formula  symmetry  theory  result
NaSnP  R3m, no. 160  r²SCAN+rVV10  energy above the convex hull of competing phases 26 meV atom⁻¹
PdTe  Fm-3m, no. 225  r2SCAN  energy above the convex hull of competing phases 87 meV atom⁻¹; total DOS at the Fermi energy 0.56 per eV per atom
ReAlSi  Cm, no. 8  r²SCAN+rVV10  energy above the convex hull of competing phases 36 meV atom⁻¹
La3GaN  Imma  r2SCAN  energy above the convex hull of competing phases -35 meV atom⁻¹; total DOS at the Fermi energy 0.47 per eV per atom
Zr3Nb6Ge2C7  R-3m, no. 166  r2SCAN  energy above the convex hull of competing phases 17 meV atom⁻¹; total DOS at the Fermi energy 0.25 per eV per atom
LaAuGa  I41md, no. 109  r2SCAN  energy above the convex hull of competing phases 23 meV atom⁻¹; total DOS at the Fermi energy 0.87 per eV per atom
Cs3Ge3SbCl12  R3m, no. 160  r²SCAN+rVV10  energy above the convex hull of competing phases 27 meV atom⁻¹
KAlTe2  I4/mcm, no. 140  r²SCAN+rVV10  energy above the convex hull of competing phases -84 meV atom⁻¹
SrTiCl6  P1  r²SCAN+rVV10  energy above the convex hull of competing phases 40 meV atom⁻¹
KPt7(CN)15  C2, no. 5  r2SCAN  energy above the convex hull of competing phases 199 meV atom⁻¹
ordered Rb0.5Na0.5TaO3  Pmm2, no. 25  r2SCAN  energy above the convex hull of competing phases 28 meV atom⁻¹
La3Sn  Pm-3m  r²SCAN+rVV10  energy above the convex hull of competing phases -19 meV atom⁻¹
BaGa2PH2  Cm, no. 8  r2SCAN  energy above the convex hull of competing phases 62 meV atom⁻¹
Ba2(OH)3I  P-62m  r²SCAN+rVV10  energy above the convex hull of competing phases 11 meV atom⁻¹
PBr3  R-3, no. 148  r²SCAN+D4  energy above the convex hull of competing phases 13 meV atom⁻¹
LiBe2F5  P21, no. 4  r²SCAN+rVV10  energy above the convex hull of competing phases 60 meV atom⁻¹
KBr2Cl  C2/m  r²SCAN+rVV10  energy above the convex hull of competing phases 27 meV atom⁻¹
Cu2NiMnO6  R3, no. 146  r²SCAN+U  energy above the convex hull of competing phases 35 meV atom⁻¹
Sc2Ir5P2  P4/mmm, no. 123  r2SCAN  energy above the convex hull of competing phases -38 meV atom⁻¹; total DOS at the Fermi energy 0.33 per eV per atom
La6InAl  P4/mmm  r²SCAN+rVV10  energy above the convex hull of competing phases 21 meV atom⁻¹; total DOS at the Fermi energy 1.53 per eV per atom
Yb3Ag11  Amm2, no. 38  r2SCAN  energy above the convex hull of competing phases 36 meV atom⁻¹; total DOS at the Fermi energy 0.60 per eV per atom
Cs2CaSiTe4  I-42m, no. 121  r²SCAN+rVV10  energy above the convex hull of competing phases 56 meV atom⁻¹
Rb2GeIBr3  Cm, no. 8  r²SCAN+rVV10  energy above the convex hull of competing phases 18 meV atom⁻¹
BaC8  P6/mmm, no. 191  r2SCAN  energy above the convex hull of competing phases 6 meV atom⁻¹; total DOS at the Fermi energy 0.21 per eV per atom
Hg2Mo3Te3  Cmcm, no. 63  r²SCAN+rVV10  energy above the convex hull of competing phases 5 meV atom⁻¹; total DOS at the Fermi energy 0.22 per eV per atom
PdBr2  Pnnm, no. 58  r²SCAN+rVV10  energy above the convex hull of competing phases 30 meV atom⁻¹
ScAuSi  P-6m2  r2SCAN  energy above the convex hull of competing phases -58 meV atom⁻¹; total DOS at the Fermi energy 0.12 per eV per atom
BeHfF6  P1, no. 1  rev-vdW-DF2  energy above the convex hull of competing phases 56 meV atom⁻¹
PdIBr  P21/c, no. 14  r²SCAN+rVV10  energy above the convex hull of competing phases -5 meV atom⁻¹
Na3TcO2N2  Fmm2, no. 42  r²SCAN+rVV10  energy above the convex hull of competing phases 13 meV atom⁻¹
WO3  Cc, no. 9  r2SCAN  energy above the convex hull of competing phases 25 meV atom⁻¹
K3Ag2Cl5  Imm2, no. 44  r²SCAN+rVV10  energy above the convex hull of competing phases 29 meV atom⁻¹